Calculated properties

Experimentally, unstrained Gd2O3 (cubic, Ia-3) has a density of 7.65 g/cm³ (theoretical density). Within GGA-PBEsol, A-gadolinium sesquioxide (ε_[1$\bar{1}$00] = -1.5%, uniaxial) is found to have a unit-cell parameter a of 3.670 Å, a unit-cell parameter c of 5.856 Å, a ρ$_{calc}$ of 8.705 g cm⁻³, a mean NN distance of 2.282 Å, a minimum first-shell coordination distance d$_{min}$ of Gd of 2.223 Å and a distance from gadolinium to the furthest atom in its first coordination sphere of 2.608 Å.